Calculated properties

| formula | space group | system | method | remark | result |
|---|---|---|---|---|---|
| AuCu I | - | Co on the Cu site (Co_Cu), substituted fraction x = 1/16 | LDA | - | density of states within about 0.4 eV of the Fermi level 0.384 states/eV per atom; net spin moment of the cell 1.553 μB; largest spin moment on one atom 1.557 μB |
| YCo2BGe | I4mm | - | optB88-vdW | - | density of states within about 0.2 eV of the Fermi level 0.504 states/eV per atom |
| CaCo2SiP | I4mm, tetragonal | - | HSE06 | - | density of states within about 0.4 eV of the Fermi level 0.229 states/eV per atom |
| SnB2TiO6 | R-3, rhombohedral | - | RS-DDH | - | calculated widest gap near the Fermi level 3.470 eV; calculated gap between filled and empty levels 3.470 eV |
| (010)-oriented Rb2Li2PbO4 surface | C2/m, monoclinic | 6.9 Å thick | HSE06 | - | calculated band gap 2.12 eV |
| MgSc3Au2 | P4/mmm, tetragonal | - | PET-OMat-S (machine-learned potential) | - | shear modulus (Hill average) 26.32 GPa; Young's modulus (Hill average) 70.03 GPa; elastic constant C11 98.80 GPa; elastic constant C12 69.94 GPa; elastic constant C13 60.40 GPa; elastic constant C33 67.21 GPa |
| Au7In6Sb2 | P-3m1, trigonal | neutral O interstitial defect (O_i), supercell of 45 atoms | BEEF-vdW | - | density of states within about 0.4 eV of the Fermi level 0.360 states/eV per atom |
| ZrCu2In | Fm-3m | - | SG4 | doubtful: it includes the strain energy of another functional's geometry | energy of formation -0.27 eV/atom |
| MgAl4O7 | C2/c, monoclinic | neutral Mg self-interstitial (Mg_i), 48-site supercell, all Δμ = 0 relative to the elemental phases | r²SCAN+rVV10 | - | defect formation energy 3.33 eV |
| Mn6Fe3CoNi2 | Cm, monoclinic | - | PBEsol | - | energy of formation -0.01 eV/atom |
| Ta3WC3 | R3m | - | vdW-DF-C09 | - | density of states within about 0.2 eV of the Fermi level 0.454 states/eV per atom |
| BiSbP2Te6 | Cm, monoclinic | - | rev-vdW-DF2 | - | energy of formation 0.02 eV/atom |
| Ca2Mn2O2SSe | P1 | - | HSE06 | - | calculated widest gap near the Fermi level 3.323 eV; calculated gap between filled and empty levels 3.323 eV; largest spin moment on one atom 4.107 μB |
| ScPbIO6 | P312, trigonal | - | LDA | doubtful: it includes the strain energy of another functional's geometry | energy of formation -1.60 eV/atom |
| Na2ScAgCl6 | R3, rhombohedral | neutral vacant Na site (Va_Na) (site 2 of 2), supercell of 30 atoms | r²SCAN+D3(BJ)-ATM | - | net spin moment of the cell 1 μB; largest spin moment on one atom 0.253 μB |
| SrLaCu2Sb2 | P-3m1, trigonal | K on the La site (K_La), substituted fraction x = 1/4 | r2SCAN | - | lattice constant a 4.476 Å; lattice constant c 8.887 Å; mean distance from the doped site to its 12 nearest neighbours 3.371 Å; change in volume per atom 0.848 % |